At the GGA-PBEsol level, neutral antisite iron on the nickel sublattice in FePtNi2 (space group #123) (pure-element reservoirs, 32-atom supercell) shows a ΔEf of 0.1 eV.
At the r2SCAN meta-GGA level, ZrSnSe4 (space group #31) shows a calculated band gap Eg of 0.0 eV.
According to AM05, Ba8Zn4N4SbAs2P (space group #8) (remark: doubtful: it includes the strain energy of another functional's geometry) has a formation energy per atom of -0.9 eV per atom.
At the DFT-LDA level, Zr4Ru (space group #87) shows an electronic density of states near the Fermi level (within about 0.4 eV) of 1.118 states/eV per atom.
At the GGA-PBEsol level, V2ZnN (space group #166) (remark: without LO-TO splitting) shows a top zone-centre optical mode of 668 cm⁻¹.
According to WC, HfTaSi (space group #139) has an electronic density of states near the Fermi level (within about 0.2 eV) of 0.437 states/eV per atom.
At the SevenNet-0 (machine-learned potential) level, iron substituting for cobalt in W2IrCo (space group #123) (1 in every 8 substituted) shows a substitutional energy of 0.4 eV.
According to vdW-DF-cx, Pb4SnS3Se2(010) (space group #8) (4.2 Å thick film) (remark: doubtful: it includes the strain energy of another functional's geometry) has an E_surf of 0.4 J m-2.
At the WC level, GaB3N3P(11-20) (space group #156) (7.2 Å thick film) (remark: doubtful: it includes the strain energy of another functional's geometry) shows an E_surf of 0.0 J m-2.
At the HSE06 hybrid DFT level, tin substituting for magnesium in Mg2WPd9 (space group #123) (1 in every 8 substituted) shows a substitutional energy of -0.4 eV.
At the HSE06 hybrid DFT level, a (11-20) thin film of CuIrS2 (film thickness ~14 Å, plane indexed on the ordered lattice, Ru replacing the outermost Ir atoms) (remark: doubtful: this k-mesh is coarse for a metal) shows an E_vac − EF of 4.9 eV.
At the GGA-PBEsol level, cobalt substituting for rhodium (site 1 of 3) in La2Rh5B4 (space group #69) (1 in every 15 substituted) shows a substitutional energy of 0.8 eV.
At the DFT-LDA level, Sc2Sb2S3Te3 (space group Pm) (remark: doubtful: it includes the strain energy of another functional's geometry) shows a formation energy per atom of -0.9 eV per atom.
According to GGA-PBEsol, bismuth substituting for tellurium in Cs2TeI4 (space group #139) (1 in every 4 substituted) has a total magnetic moment per cell of 1 μ_B and a max. atomic spin moment ms of 0.463 μ_B.
At the SevenNet-l3i5 (machine-learned potential) level, InGa2AlO6 (space group #148) shows a mean atomic volume of 11 Å^3/atom.
According to MACE-MPA-0 (machine-learned potential), silicon substituting for aluminum in ZrPt3Al2 (space group #194) (1 in every 12 substituted) has a substitutional energy of 0.8 eV.
At the GGA-PBEsol level, iridium substituting for cobalt in Co4InO8 (space group #216) (1 in every 8 substituted) shows an electronic density of states near the Fermi level (within about 0.4 eV) of 0.837 states/eV per atom, a near-EF spin polarization of -25.65 %, a total magnetic moment per cell of 1.876 μ_B and a max. atomic spin moment ms of 0.213 μ_B.
According to GGA-PBEsol, the (100) surface of RuAl2 (space group Fddd) (8.2 Å film) has an E_vac − EF of 4.6 eV.
At the HSE06 hybrid DFT level, Ag2Cu7(001) (space group #139) (15.2 Å thick film) (remark: doubtful) shows an E_vac − EF of 4.2 eV.
At the SCAN+rVV10 level, a neutral aluminum vacancy defect in HfAuAl (space group #187) (pure-element reservoirs, 36-atom supercell) (remark: doubtful: it includes the strain energy of another functional's geometry) shows a ΔEf of 3.0 eV.
According to GGA-PBEsol, NbRu2Fe(110) (space group #123) (4.4 Å thick film) has an E_surf of 2.4 J m-2.
At the r²SCAN+D3(BJ)-ATM level, a neutral barium vacancy defect in BaSr2Zn (space group #12) (32 atoms per supercell) shows an electronic density of states near the Fermi level (within about 0.4 eV) of 0.994 states/eV per atom.
According to GGA-PBEsol, Ni2AuCu(110) (space group #99) (3.8 Å thick film) has a nearest-neighbor distance averaged over all atoms of 2.376 Å, a separation of the film's two opposite outermost atomic planes of 2.147 Å and a smallest interatomic separation of 2.249 Å.
At the r²SCAN+rVV10 level, Mg3Sc2Au2Zn (space group P-4m2) shows an electronic density of states near the Fermi level (within about 0.4 eV) of 0.452 states/eV per atom.
At the HSE06 hybrid DFT level, neutral interstitial oxygen in hexagonal promethia (30 atoms per supercell) (remark: 4f levels left out) shows a calculated maximum bandgap in the neighbourhood of the Fermi energy of 5.227 eV and a calculated gap between the highest occupied and lowest unoccupied levels of 5.227 eV.
According to HSE06 hybrid DFT, Mg3TaPd4(110) (space group #123) (4.1 Å thick film) (remark: doubtful: it includes the strain energy of another functional's geometry) has an E_surf of 1.5 J m-2.
According to r²SCAN+rVV10, TaCo4Al3 (space group #139) has an electronic density of states near the Fermi level (within about 0.2 eV) of 0.272 states/eV per atom, a near-EF spin polarization of 45.63 % and a max. atomic spin moment ms of 0.761 μ_B.
According to GGA-PBEsol, Pd5Ni (space group #155) has a calculated band gap Eg of 0.0 eV.
According to r²SCAN-L, a neutral interstitial hydrogen atom in BaOsCoO6 (space group #149) (pure-element reservoirs, 27-atom supercell) (remark: doubtful: it includes the strain energy of another functional's geometry) has a ΔEf of -0.5 eV.
At the PBEsol+DMFT level, Mo3MnAl2C2 (space group #156) shows a calculated band gap Eg of 0.0 eV.
At the r2SCAN meta-GGA level, a neutral Sc vacancy (13-fold site) in Sc9Ga3O2 (space group P-3m1) (28-atom cell, from the pure elements) shows a ΔEf of 1.0 eV.
According to PBEsol+DMFT, vanadium digermanide (VGe2) (space group #180) has a largest local d moment surviving at long times in the paramagnet of 0.321 μ_B, a maximum short-time (τ = 0) d-shell moment of 1.911 μ_B and a quasi-particle mass in units of the bare band mass of 1.304.